Computed values

When the reaction Cu* + 2 Cl* + HCOOH(g) → Cu vacancy + CuCl(HCOO)(g) + HCl(g) at a top Cu atom (originally bonded to 4 Cl) on CuCl2(001) surface (1.67 nm² cell) is calculated with rev-vdW-DF2//r2SCAN+rVV10 (remark: r2SCAN+rVV10 missed its lab check on which materials etch; a lower magnetic state may exist; its electronic state is in doubt), the ΔE_rxn per atom removed (overall reaction) is 2.99 eV. When the reaction Ni* + 2 Cl* + Hacac(g) → Ni vacancy + NiCl(acac)(g) + HCl(g) at a top Ni atom (originally bonded to 5 Cl) on NiCl2(10-14) surface (1.44 nm² cell) is calculated with r2SCAN+rVV10 (remark: this method missed its lab check on which materials etch), the ΔE_rxn per atom removed (overall reaction) is 3.10 eV. We ran rev-vdW-DF2//r2SCAN+rVV10 on the reaction Hf* + 4 F* + Sn(acac)2(g) → Hf vacancy + HfF3(acac)(g) + SnF(acac)(g) at a top Hf atom (originally bonded to 5 F and 1 O) on amorphous HfO2 with 6.7×10¹⁴ F atoms/cm² (1.19 nm² cell) (remark: r2SCAN+rVV10 missed its lab check on which materials etch; one patch of a glass that a learned potential made; the surface is metastable, as it has a lower form) and found that its ΔE_rxn per atom removed (overall reaction) is 2.97 eV. When the reaction Sr* + 2 F* + 2 H2(g) → Sr vacancy + SrH2(g) + 2 HF(g) at a top Sr atom (originally bonded to 7 F) on SrF2(111) surface (1.29 nm² cell) is calculated with ωB97M-V//r2SCAN+rVV10 (remark: r2SCAN+rVV10 missed its lab check on which materials etch), the ΔE_rxn per atom removed (overall reaction) is 11.25 eV. We ran rev-vdW-DF2//r2SCAN+rVV10 on the reaction Al* + 3 F* + HCOOH(g) → Al vacancy + AlF2(HCOO)(g) + HF(g) at a top Al atom (originally bonded to 3 O and 3 F) on fluorinated (0001)-oriented alpha-phase Al2O3, fluorine areal density 15.3×10¹⁴ cm⁻² (1.37 nm² cell) (remark: r2SCAN+rVV10 missed its lab check on which materials etch) and found that its ΔE_rxn per atom removed (overall reaction) is 3.75 eV. We ran rev-vdW-DF2//r2SCAN+rVV10 on the reaction Co* + 2 Cl* + 2 THF(g) → Co vacancy + CoCl2(THF)2(g) at a top Co atom (originally bonded to 5 Cl) on CoCl2(10-14) surface (1.49 nm² cell) (remark: not checked against measurements) and found that its ΔE_rxn per atom removed (overall reaction) is 0.41 eV. When the reaction Al* + 3 F* + 3 CH3OH(g) → Al vacancy + Al(OCH3)3(g) + 3 HF(g) at a top Al atom (originally bonded to 4 F and 2 O) on amorphous AlOF (in a rebuilt form of the surface, 1.39 nm² cell) is calculated with ωB97M-V//r2SCAN+rVV10 (remark: r2SCAN+rVV10 missed its lab check on which materials etch; one site of one small amorphous model), the ΔE_rxn per atom removed (overall reaction) is 6.90 eV. We ran HSE06-D3(BJ)//r2SCAN+rVV10 on the reaction Hf* + 4 F* + 2 HCOOH(g) → Hf vacancy + HfF2(HCOO)2(g) + 2 HF(g) at a top Hf atom (originally bonded to 6 F) on HfF4(100) surface (1.52 nm² cell) (remark: r2SCAN+rVV10 missed its lab check on which materials etch) and found that its ΔE_rxn per atom removed (overall reaction) is 3.57 eV. We ran RPBE//r2SCAN+rVV10 on the reaction Hf* + 4 F* + 2 HCl(g) → Hf vacancy + HfF2Cl2(g) + 2 HF(g) at a top Hf atom (originally bonded to already come out onto the surface, 6.3 Å from its site, and has 6 F) on m-HfO2(-111) fluorinated to 18.3 F per nm² (in a rebuilt form of the surface, 1.31 nm² cell) (remark: r2SCAN+rVV10 missed its lab check on which materials etch; the surface has many rebuilt forms, and lower ones may exist; the surface is metastable, as it has a lower form) and found that its ΔE_rxn per atom removed (overall reaction) is 1.47 eV. When the reaction Ni* + 2 F* + Hacac(g) → Ni vacancy + NiF(acac)(g) + HF(g) at a top Ni atom (originally bonded to 5 F) on NiF2(110) surface (1.20 nm² cell) is calculated with r2SCAN+rVV10 (remark: this method missed its lab check on which materials etch), the ΔE_rxn per atom removed (overall reaction) is 4.80 eV. When the reaction La* + 3 F* + 2 SiBr4(g) → La vacancy + LaFBr2(g) + 2 SiFBr3(g) at a top La atom (originally bonded to 9 F) on LaF3(0001) surface (1.33 nm² cell) is calculated with rev-vdW-DF2//r2SCAN+rVV10 (remark: r2SCAN+rVV10 missed its lab check on which materials etch), the ΔE_rxn per atom removed (overall reaction) is 4.45 eV. When the reaction Ga* + 3 F* + 2 HI(g) → Ga vacancy + GaFI2(g) + 2 HF(g) at a top Ga atom (originally bonded to 3 F and 2 O) on fluorinated β-Ga2O3(010) with 11.6 F/nm² (1.37 nm² cell) is calculated with r2SCAN+rVV10 (remark: this method missed its lab check on which materials etch; the surface is metastable, as it has a lower form), the ΔE_rxn per atom removed (overall reaction) is 3.76 eV. When the reaction Zr* + 4 F* + 2 Hhfac(g) → Zr vacancy + ZrF2(hfac)2(g) + 2 HF(g) at a top Zr atom (originally bonded to 6 F) on (-111) crystal plane of beta-phase ZrF4, as a surface (1.80 nm² cell) is calculated with ωB97M-V//r2SCAN+rVV10 (remark: r2SCAN+rVV10 missed its lab check on which materials etch), the ΔE_rxn per atom removed (overall reaction) is 2.23 eV. We ran rev-vdW-DF2//r2SCAN+rVV10 on the etch reaction MgCl2(s) + 2 H2(g) → MgH2(g) + 2 HCl(g) of bulk solid phase of MgCl2 in R-3m (remark: only r2SCAN+rVV10 has a lab check's verdict) and found that its ΔE_rxn per atom removed (overall reaction) is 6.05 eV. We ran ωB97M-V//r2SCAN+rVV10 on the etch reaction AlF3(s) + H2(g) → AlHF2(g) + HF(g) of bulk solid phase of AlF3 in R-3c (remark: only r2SCAN+rVV10 has a lab check's verdict) and found that its ΔE_rxn per atom removed (overall reaction) is 4.76 eV. We ran RPBE//r2SCAN+rVV10 on the reaction La* + 3 Cl* + 2 PMe3(g) → La vacancy + LaCl3(PMe3)2(g) at a top La atom (originally bonded to 8 Cl) on LaCl3(10-10) surface (1.96 nm² cell) (remark: not checked against measurements) and found that its ΔE_rxn per atom removed (overall reaction) is 0.82 eV. When the etch reaction MnCl2(s) + 2 pyridine(g) → MnCl2(py)2(g) (py = pyridine) of bulk MnCl2 in R-3m is calculated with rev-vdW-DF2//r2SCAN+rVV10 (remark: only r2SCAN+rVV10 has a lab check's verdict), the ΔE_rxn per atom removed (overall reaction) is -0.25 eV. We ran RPBE//r2SCAN+rVV10 on the reaction Zn* + 2 F* + SiBr4(g) → Zn vacancy + ZnFBr(g) + SiFBr3(g) at a top Zn atom (originally bonded to 4 F and 1 O) on fluorinated hexagonal wurtzite (P6_3mc) ZnO(10-10) with 11.9 F/nm² (1.34 nm² cell) (remark: r2SCAN+rVV10 missed its lab check on which materials etch; the surface is metastable, as it has a lower form) and found that its ΔE_rxn per atom removed (overall reaction) is 0.16 eV. We ran HSE06-D3(BJ)//r2SCAN+rVV10 on the reaction Sn* + 4 F* + TMEDA(g) → Sn vacancy + SnF4(TMEDA)(g) (TMEDA = tetramethylethylenediamine) at a top Sn atom (originally bonded to 6 F) on SnF4(001) surface (1.65 nm² cell) (remark: not checked against measurements) and found that its ΔE_rxn per atom removed (overall reaction) is 1.64 eV. We ran RPBE//r2SCAN+rVV10 on the reaction Zn* + 2 F* + 2 pyridine(g) → Zn vacancy + ZnF2(py)2(g) (py = pyridine) at a top Zn atom (originally bonded to 5 F) on ZnF2(110) (1.65 nm² cell) (remark: not checked against measurements) and found that its ΔE_rxn per atom removed (overall reaction) is 0.56 eV. We ran RPBE//r2SCAN+rVV10 on the reaction Ga* + 3 F* + 3 SiCl4(g) → GaCl3(g) + 3 SiFCl3(g) at the added Ga atom (originally bonded to 6 F) on GaF3(01-12) with an extra GaF3 formula unit (2.01 nm² cell) (remark: r2SCAN+rVV10 missed its lab check on which materials etch) and found that its ΔE_rxn per atom removed (overall reaction) is -1.52 eV. When the reaction Hf* + 4 F* + Hhfac(g) → Hf vacancy + HfF3(hfac)(g) + HF(g) at a top Hf atom (originally bonded to 6 F) on HfF4(100) surface (1.52 nm² cell) is calculated with RPBE//r2SCAN+rVV10 (remark: r2SCAN+rVV10 missed its lab check on which materials etch), the ΔE_rxn per atom removed (overall reaction) is 1.01 eV. We ran ωB97M-V//r2SCAN+rVV10 on the reaction Li* + F* + Ga(NMe2)3(g) → Li vacancy + Li(NMe2)(g) + GaF(NMe2)2(g) at a top Li atom (originally bonded to 5 F) on LiF(100) surface (1.18 nm² cell) (remark: r2SCAN+rVV10 missed its lab check on which materials etch) and found that its ΔE_rxn per atom removed (overall reaction) is 5.10 eV. We ran RPBE//r2SCAN+rVV10 on the reaction Co* + 2 Htfac(g) → Co(tfac)2(g) + H2(g) (tfac = trifluoroacetylacetonate) at the added Co atom (originally bonded to 3 Co) on adatom-bearing Co(0001) (1.31 nm² cell) (remark: not checked against measurements; another spin state is close in energy) and found that its ΔE_rxn per atom removed (overall reaction) is -0.06 eV.